DFT results

[hybrid DFT (HSE06)] Pb5SSe3Te in I4mm: volume = 30.3 Å³/atom
[hybrid DFT (HSE06)] TiNbMo4Ru2 (11-20) in R-3m, no. 166, 8.8 Å thin film: work function = 4.60 eV
[hybrid DFT (HSE06)] IrAsTe in P21/c, (001) surface, 9.3 Å film: electron affinity = 4.45 eV
[PET-OMat-S (machine-learned potential)] LaYPd5Ga2 in P4/mmm, neutral Pd interstitial, 36-atom cell, from the pure elements: formation energy = 0.54 eV
[r²SCAN+SOC] AgSnBi in R-3m, neutral Sn vacancy, 24-atom cell, from the pure elements (remark: doubtful: it includes the strain energy of another functional's geometry): formation energy = 0.95 eV
[DFT (PBEsol)] half-Heusler HfRuSb, neutral Sb on the Ru site (Sb_Ru), supercell of 24 atoms: density of states within about 0.4 eV of the Fermi level = 0.451 states/eV per atom
[r²SCAN+SOC] RbCuF3 in Cmmm: density of states within about 0.4 eV of the Fermi level = 0.286 states/eV per atom
[DFT-LDA] SnPt2Se6 in P-31m, no. 162, isolated sheet, number of layers: 2: computed smallest direct gap = 1.169 eV
[HSEsol+SOC] TaNb2C2 (11-20) in R-3m, no. 166, 9.4 Å thin film: work function = 3.37 eV
[DFT (r2SCAN)] HgSnBi2 (110) in Fm-3m, no. 225, 5.4 Å thin film (remark: doubtful): work function = 4.11 eV
[hybrid DFT (HSE06)] Ga3AlSb4 in P-4m2, no. 115, neutral Ga interstitial (Ga_i), 32-atom supercell, referenced to the pure elements (remark: doubtful: it includes the strain energy of another functional's geometry): formation energy = 2.21 eV
[DFT (r2SCAN)] Cr2FeAl in F-43m (remark: doubtful): magnetic moment = 0.25 μB/atom